First-principles data

Within PET-OMat-S (machine-learned potential), Mo2Ni3Ag3 in Pm is found to have an enthalpy of formation of 0.40 eV/atom.
Within MACE-MPA-0 (machine-learned potential), Ag2Ni3Sn2 in Cm, #8 is found to have an enthalpy of formation of 0.02 eV/atom.
HfV3N4 in Cmmm was studied in MACE-MPA-0 (machine-learned potential), where its enthalpy of formation equals -1.19 eV/atom.
Within DFT-PBEsol, CdZnSiTe4 in Ama2, #40 is found to have an enthalpy of formation of -0.21 eV/atom.